[GGA-PBEsol] lithium orthoantimonate (Li3SbO4) (No. 139), biaxially strained by +0.8% in the (001) plane: strain normal to the (001) plane = -0.738 %